Simulation summary

Ba5Sb2OSe (space group P4/mmm) was studied in HSE, where its calculated lowest direct band-gap energy E_dir equals 1.153 eV.
ZrAgZn (space group P-6m2) was studied in HSE, where its atomic volume equals 18.0 Å^3/atom.
Within HSE, ordered Ba0.5Ca0.5AuAg (space group P-3m1) is found to have a bulk modulus of 46 GPa.
Within GGA-PBEsol, MgNi3S4 (space group P-43m) (+3% shear strain between [001] and [110]) (remark: without LO-TO splitting) is found to have a maximum zone-center phonon frequency (no LO-TO splitting) of 462 cm⁻¹.